First-principles data

[r2SCAN's bands with HSE06's correction to the gap (without spin-orbit coupling)] calcite LuBO3 [R-3c], temperature: 300, carriers: electrons, doping: 19: calculated band gap of the band structure used = 6.95 eV